Computed values

crystal & space group & case & theory & remark & result \\
\hline
PdGeS$_3$ & C2/m, #12 & Ge on the S site, on the 4i (0.42, 0, 0.71) site & r2SCAN+rVV10 with HSE06 band edges & further charges may be stable & number of unpaired electrons in the +2 charge state 0.00; number of unpaired electrons in the +1 charge state 1; number of unpaired electrons in the 0 charge state 0.00; number of unpaired electrons in the -1 charge state 1; number of unpaired electrons in the -2 charge state 0.00 \\
stannite-type CuZn$_2$InSe$_4$ & - & Zn monovacancy & r2SCAN with HSE06 band edges & further charges may be stable & transition level ε(-/2-) measured from the VBM 0.35 eV; transition level ε(-/2-) measured down from the CBM 1.08 eV \\
ZrCuSiAs-type LaZnAsO & - & As on the O site & r2SCAN with HSE06 band edges & further charges may be stable & transition level ε(+/-) measured from the VBM 0.55 eV; transition level ε(+/-) measured down from the CBM 0.76 eV \\
PbNb$_3$S$_6$ (10$\bar{1}$1) & P6$_3$/mcm, #193 & top layer S, then Nb, S and S and, on the other side, top layer S, then Nb, S and Pb & r²SCAN & - & average surface energy 1.16 J m⁻²; average of the principal surface stresses (mean of both faces, tension positive) 0.2 N/m \\
tetragonal silicon(IV) sulfide (101) & - & top layer a half layer of S, then S and Si, from the bulk band edges & r²SCAN & - & IP 8.04 eV \\
LaIr2Ge2 & P4/nmm & (101) surface, ending in half a plane of La over IrGe & r²SCAN & - & vacuum work function 2.97 eV \\
C$_7$H$_7$NO$_5$U (01$\bar{2}$) & P$\bar{1}$, #2 & top layer H (out of O$_2$H$_3$), then O$_2$H$_2$ (out of O$_2$H$_3$) and C, from the bulk band edges & r2SCAN+rVV10 & - & IP 6.69 eV \\
ilmenite-type cobalt titanium trioxide (10$\bar{1}$4) & - & top layer O, then 2 O & r2SCAN+U & - & surface energy per unit area 1.01 J m⁻² \\
Li$_3$Ba$_2$NbN$_4$ (100) & C2/c, #15 & top layer Li, then Ba, from the bulk band edges & HSE & - & IP 3.03 eV \\
monoclinic lanthanum dititanate (100) & - & top layer TiO$_2$, then TiO & r²SCAN & - & outward relaxation of surface Ti atoms relative to the slab center -0.21 Å \\
antiperovskite Fe$_3$SnC (111) & - & top layer a half layer of C, then Fe$_3$Sn & r²SCAN & - & vacuum work function 4.75 eV \\
MoO2Cl2 & Pmm2 & - & HSE & - & calculated E$_g$ (1L) 2.44 eV \\